Calculated properties

We ran PBEsol on PbMgSSe (P3m1, #156) and found that its electron effective mass is 0.72 mₑ.
When zinc-blende GaN (F-43m, #216) is calculated with PW91, the electron effective mass is 0.14 mₑ. In the lab, it shows an electron mass of 0.15 m_e (zincblende, band edge).
We ran PBE on RbCaBr2I (Pmma, #51) (-2.4% axial strain in the [001] direction) and found that its electron effective mass is 0.36 mₑ.
When InAl7P5As3 (Cm) (on the lattice of InGa7P5As3) is calculated with vdW-DF-C09, the electron effective mass is 0.34 mₑ.